compound	space group	case	functional	remark	result
Zr5Sn3P	P63/mcm	Cd substituting for Sn, 1 in 12	BEEF-vdW	-	DOS near E_F (about ±0.4 eV) 0.596 states/eV per atom
Ni2CuAg5Al2	Pm	-	r2SCAN	-	cell volume per atom 15.1 A^3/atom
AgCu5Ni	I4mm	-	PBEsol	-	bulk modulus B 165 GPa
AlB2-type vanadium diboride	-	-	rSCAN	-	DOS near E_F (about ±0.4 eV) 0.374 states/eV per atom
Ge3SiTi2	C222	neutral Ge on the Si site (Ge_Si), 36-atom cell	LDA	-	DOS near E_F (about ±0.4 eV) 0.396 states/eV per atom
marrite (AgAsPbS3)	-	substitutional Cl on the S site (Cl_S) (3-fold site), 1 in 12	B1WC	doubtful: a missing or small moment may come from starting with too little spin, or none	theoretical largest gap near E_F 0.391 eV; theoretical energy gap between occupied and unoccupied states 0.000 eV; net spin magnetisation per cell 0.000 μ_B; maximum spin magnetic moment on a single atom 0.000 μ_B
Fe3Ru3V2	R3m	substitutional Os on the Fe site (Os_Fe) (next to 1 Fe, 7 Ru and 6 V), 1 in 12	r2SCAN	doubtful	DOS near E_F (about ±0.4 eV) 0.647 states/eV per atom; spin polarization ratio near the Fermi energy -6.95 %; net spin magnetisation per cell 36.72 μ_B; maximum spin magnetic moment on a single atom 3.282 μ_B
P2PbSe6Sn2	P-3	-	HSE06	-	theoretical VBM–CBM gap 0.71 eV
Cd5Se5TeZn	P3	neutral Te on the Cd site (Te_Cd) (site 3 of 3), 36-atom cell	optB88-vdW	doubtful	theoretical largest gap near E_F 0.468 eV
(0 0 1) GeMo5Nb6 surface	Immm	6.8 Å film	HSE06	doubtful: it includes the strain energy of another functional's geometry	surface energy σ 3.20 J/m^2
(1 0 0) AuI4K5 surface	I4/mmm	9.8 Å film	LDA	-	theoretical VBM–CBM gap 2.82 eV
Ca3HfPd4	P4/mmm	-	PBEsol	doubtful	DOS near E_F (about ±0.4 eV) 0.508 states/eV per atom